Formula & Case & Functional & Shortest In–O bond length (central atom to ligand) [angstrom] & Longest centre–ligand distance r$_{max}$(In–O) [angstrom] & Smallest O–In–O valence angle [degrees] & Largest angle subtended at In by two O atoms [degrees] \\
\hline
gaseous In(OAc)2 & name: bis(acetato)indium & ωB97X-D3(BJ) & 2.201 & 2.266 & 59 & 138 \\
gaseous In(OEt)3⁻ & doublet, anion of: triethoxoindium & ωB97X-D3(BJ) & 2.070 & 2.082 & 101 & 107 \\